formula, case, method, remark, enthalpy at 298 K relative to the separated reactants [kJ/mol]
reactant complex of the gas-phase oxidative addition Ir(C2H4)Cp + CH3CH2I → Ir(C2H4)(C2H5)CpI, singlet state, ωB97M-V//ωB97X-D3(BJ), not checked against measurements, -103.7